First-principles data

Formula & Space group & Case & Method & Remark & Result \\
\hline
ZnZrRuRh & F-43m & - & LDA & - & density of states within about 0.2 eV of the Fermi level 0.693 states/eV per atom; mean Fermi velocity 4.062 10⁵ m/s \\
intermetallic MgTaAu$_{2}$ & P4/mmm, no. 123 & - & HSE03 & - & density of states within about 0.2 eV of the Fermi level 0.498 states/eV per atom; mean Fermi velocity 7.278 10⁵ m/s \\
CsLiCdS2 & P3m1 & - & r2SCAN & - & calculated smallest direct gap 2.069 eV \\
distrontium divanadate & C2/m, no. 12 & - & r2SCAN+D3(BJ) & - & static permittivity 8.3 \\
sodium lithium cadmium oxide NaLiCdO$_{2}$ & C2/m, no. 12 & biaxially strained by +0.75% in the (001) plane & MACE-MPA-0 (machine-learned potential) & - & volume 14.0 Å³/atom \\
Pb$_{2}$S$_{2}$Se$_{3}$Zn$_{3}$ & R3m, no. 160 & - & TASK & - & calculated band gap 0.94 eV \\
GeS & Cmcm & - & rVV10 & - & lowest optical phonon at the zone centre (negative if imaginary) 46.46 cm⁻¹ \\
potassium platinum sulfide K$_{2}$PtS$_{2}$ & Cmc2$_{1}$, no. 36 & P = 2 GPa & HSE06 & - & calculated smallest direct gap 2.963 eV \\
HfRu2Si & Fm-3m & - & r2SCAN & - & volume 14.5 Å³/atom \\
niobium silver chloride Nb$_{2}$AgCl$_{12}$ & P$\bar{1}$, no. 2 & - & r2SCAN+D3(BJ) & - & energy of formation -1.33 eV/atom \\
magnesium dicarbide & C2/m, no. 12 & - & vdW-DF3-opt1 & without LO-TO splitting & top optical phonon 1908 cm-1 \\
rhombohedral silver fulminate (AgCNO) & - & P = 4 GPa & HSE06 & - & calculated smallest direct gap 4.390 eV \\
Y5SbAs4 & Immm & - & HSE06 & - & volume 25.6 Å³/atom \\
vanadium molybdenum nitride VMoN & P4/nmm, no. 129 & fixed NbMoN cell & r2SCAN & - & calculated band gap 0.00 eV \\
intermetallic Mg$_{2}$Y$_{2}$LuIn & P$\bar{3}$m1, no. 164 & - & WC & - & density of states within about 0.4 eV of the Fermi level 0.802 states/eV per atom; highest zone-centre vibration of the computed cell 243.6 cm⁻¹ \\
Ag$_{4}$GeSiTe$_{6}$ & Cm, no. 8 & - & r2SCAN & - & volume 31.0 Å³/atom \\
strontium monotelluride & P6$_{3}$/mmc, no. 194 & P = 4.5 GPa & r2SCAN & without LO-TO splitting & top optical phonon 182 cm-1 \\
Fe$_{2}$GeMn$_{4}$Si & P$\bar{4}$m2, no. 115 & P = 8 GPa & r2SCAN & doubtful & change in volume -5.614 % \\
B$_{2}$In$_{5}$Sb$_{7}$ & I$\bar{4}$m2, no. 119 & - & LDA & - & density of states within about 0.4 eV of the Fermi level 0.154 states/eV per atom \\
As$_{2}$Ga$_{3}$P & P3m1, no. 156 & [0001] axis strained by +1.5%, remaining dimensions unchanged & r2SCAN & - & calculated smallest direct gap 1.126 eV \\
hafnium tantalum oxide HfTaO$_{4}$ & I4$_{1}$md, no. 109 & - & r2SCAN & - & lowest optical phonon at the zone centre (negative if imaginary) -56.97 cm⁻¹ \\
C$_{2}$MoNZr$_{2}$ & P$\bar{3}$m1, no. 164 & - & PET-OMAD-S (machine-learned potential) & - & elastic constant C44 192.5 GPa; Poisson's ratio (Hill average) 0.246; longitudinal speed of sound in a polycrystal 7.815 km/s; transverse speed of sound in a polycrystal 4.536 km/s; elastic Debye temperature 664.5 K \\
BGa$_{2}$P$_{3}$ & Cmc2$_{1}$, no. 36 & uniaxially strained by +1.5% along [010] & PBEsol & without LO-TO splitting & top optical phonon 691 cm-1 \\
caesium trifluoride & R$\bar{3}$m, no. 166 & - & HSE06 & - & volume 20.2 Å³/atom \\
scandium indium aluminum nitride Sc$_{2}$InAl$_{2}$N$_{5}$ & I4mm, no. 107 & - & PET-OMAD-S (machine-learned potential) & without LO-TO splitting & top optical phonon 776 cm-1 \\
titanium indium nitride Ti$_{3}$InN & Cmmm, no. 65 & - & PBEsol & - & density of states within about 0.2 eV of the Fermi level 0.720 states/eV per atom; shear modulus (Hill average) 66.43 GPa; Young's modulus (Hill average) 171.9 GPa; Poisson's ratio (Hill average) 0.294; longitudinal speed of sound in a polycrystal 6.129 km/s; transverse speed of sound in a polycrystal 3.309 km/s \\
gallium orthotantalate & F$\bar{4}$3m, no. 216 & - & PBEsol & - & energy of formation -2.36 eV/atom \\
vanadium digermanide & P6$_{2}$22, no. 180 & - & r2SCAN & - & volume 14.4 Å³/atom \\
A15 V3Ga & Pm-3n & +5.4% shear strain between [110] and [001] & PET-MAD-S 1.6 (machine-learned potential) & without LO-TO splitting & top optical phonon 258 cm-1 \\
intermetallic Nb$_{2}$Co & I4/mmm, no. 139 & - & r2SCAN & - & density of states within about 0.2 eV of the Fermi level 0.837 states/eV per atom; mean Fermi velocity 3.475 10⁵ m/s; spin polarisation near the Fermi level 12.86 %; largest spin moment on one atom 1.373 μB \\
intermetallic MnFe$_{2}$Al$_{3}$ & P4/mmm, no. 123 & P = 12 GPa & PBEsol+DMFT & - & largest lasting moment of a d shell in the paramagnet 2.004 μB; largest instantaneous moment of a d shell 2.583 μB \\
AlSeCl$_{7}$ & P1 & - & MACE-MPA-0+D3(BJ) (machine-learned potential) & without LO-TO splitting & top optical phonon 486 cm-1 \\